compound; system; observed; method; calculated E_gap [eV]
zincblende boron phosphide; +1.2% biaxial strain in the (001) plane; unstrained BP (F-43m): band gap 2.0 eV (298 K); DFT (r2SCAN); 1.14